Simulation summary

compound & system & functional & remark & Zn 2p core-level shift (CLS) from the mean Zn binding energy in the pristine film [eV] \\
\hline
amorphous InGaZnO$_4$ & Zn atom (neighbours O at 1.97, 1.99, 2.02, 2.23 and 2.33 Å; nearest metal Zn at 2.78 Å; 3.89 Å from the defect) at interstitial H (charge +1; as a hydroxyl; nearest metals Ga at 2.3 Å, Ga at 2.4 Å, Zn at 2.6 Å, Zn at 2.6 Å and Ga at 2.9 Å) & r2SCAN ΔSCF & not checked against measurements; a learned potential made the glass; without the cell's charged background, about 0.2 eV higher per unit of positive charge & -0.01 \\